crystal, theory, average DOS within approximately ±0.2 eV of the Fermi level [states/eV per atom], Voigt–Reuss–Hill shear modulus [GPa], isotropic Young's modulus in the Voigt–Reuss–Hill (VRH) scheme [GPa], C11 [GPa], C12 [GPa], C44 [GPa]
rock salt scandium arsenide, DFT (PBEsol), 0.133, 58.63, 145.6, 216.4, 32.46, 43.02